With the study of adsorption in HSE06 (starting from r2SCAN's structures), we obtain for the (010) face of Ag$_2$GeHgS$_4$ in Pc a ΔE$_{ads}$(CO) at the HSE06 level of -0.16 eV.

Calculations on the (101) face of marcasite-type ruthenium diphosphide with the study of adsorption in HSE06 (starting from r2SCAN's structures) yield a ΔE$_{ads}$(CO) at the HSE06 level of -1.85 eV.